First-principles data

## CuCoBr₄ in I-4
r²SCAN results
formation enthalpy: -0.51 eV/atom

## Ti₆TaRh₅ in Pmmm, no spin
r²SCAN results
formation enthalpy: -0.68 eV/atom